crystal, case, functional, remark, result
C interstitial near the amorphous Al2O3/amorphous InGaZn4O7 interface, "0.1 Å into the amorphous Al2O3 from interface 2, bonded to 2 O + 1 Zn at charge +3, bonded to 1 Ga + 1 O + 1 Zn at charge 0", HSE06, one site in one model; one charge is only metastable; includes a wider rearrangement of the stack; the defect moves or rebonds away from this site; this method missed its lab check, "(+2/0) charge transition level above the VBM of amorphous Al2O3 3.90 eV; trap depth below the conduction band of amorphous Al2O3, +2/0 transition 1.53 eV"
interstitial H near the interface of orthorhombic HfO2(100) on amorphous Al2O3, "1.5 Å into the orthorhombic HfO2 from interface 1, bonded to 1 Hf + 1 O at charge +1, bonded to 2 Hf at charge -1", HSE06, "one site in one model; a metastable level; the H stays a proton, with its electrons on the stack's own atoms; this method missed its lab check", "(0/-1) charge transition level above the VBM of amorphous Al2O3 2.28 eV; trap depth below the conduction band of amorphous Al2O3, 0/-1 transition 3.15 eV"
interstitial H near the interface of amorphous Al2O3 on amorphous SiO2, "4.3 Å into the amorphous SiO2 from interface 2, bonded to 1 O at charge +1, bonded to 1 Si at charge -1", TASK, "one site in one model; a metastable level in HSE06; its rebonding leaves an atom further out short of a bond; the H stays a proton, with its electrons on the stack's own atoms; the same calculation in HSE06 missed its lab check", (0/-1) charge transition level above the VBM of amorphous Al2O3 2.89 eV
an Al vacancy near the interface of Al2O3 on Al0.25Ga0.75N(0001), "3.4 Å into the Al0.25Ga0.75N from interface 1, the Ga face, (0001), of Al0.25Ga0.75N against Al2O3, at a site bonded to 4 N", HSE06, one site in one model; this method missed its lab check, "(-1/-2) charge transition level above the VBM of amorphous Al2O3 2.09 eV; trap depth below the conduction band of amorphous Al2O3, -1/-2 transition 3.35 eV; defect transition level (-2/-3) above EV of Al0.25Ga0.75N 2.49 eV; energy from the -2/-3 defect transition level up to the Al0.25Ga0.75N CBM 1.22 eV; (-2/-3) charge transition level above the VBM of amorphous Al2O3 2.70 eV; trap depth below the conduction band of amorphous Al2O3, -2/-3 transition 2.73 eV"
O vacancy near the interface of orthorhombic Hf0.5Zr0.5O2(100) on amorphous Al2O3, "4.6 Å into the orthorhombic Hf0.5Zr0.5O2 from interface 2, at a site bonded to 1 Hf + 2 Zr", HSE06, one site in one model; this method missed its lab check, "(+1/0) charge transition level above the VBM of amorphous Al2O3 3.52 eV; trap depth below the conduction band of amorphous Al2O3, +1/0 transition 1.91 eV; Et − EV (0/-2, o-Hf0.5Zr0.5O2) 5.14 eV; depth of the (0/-2) trap level below the conduction band edge of orthorhombic Hf0.5Zr0.5O2 0.43 eV; (0/-2) charge transition level above the VBM of amorphous Al2O3 4.57 eV; trap depth below the conduction band of amorphous Al2O3, 0/-2 transition 0.87 eV"
V_P near the interface of Al2O3 with the In-terminated (001) face of InP, "1.9 Å into the InP from interface 2, the lower cation-terminated (001) face of InP against Al2O3, at a site bonded to 4 In", HSE06, one site in one model; a metastable level; the defect moves or rebonds away from this site; includes a wider rearrangement of the stack; this method missed its lab check, "(+2/+1) charge transition level above the VBM of amorphous Al2O3 2.26 eV; trap depth below the conduction band of amorphous Al2O3, +2/+1 transition 3.18 eV"
O interstitial near the amorphous Al2O3/amorphous InGa3Zn2O8 interface, "4.4 Å into the amorphous InGa3Zn2O8 from interface 1, bonded to 1 In + 2 O at charge +2, bonded to 1 Ga + 1 In + 1 Zn at charge -2", HSE06, one site in one model; its depth differs with its charge; this method missed its lab check, "(+1/0) charge transition level above the VBM of amorphous Al2O3 0.98 eV; trap depth below the conduction band of amorphous Al2O3, +1/0 transition 4.45 eV"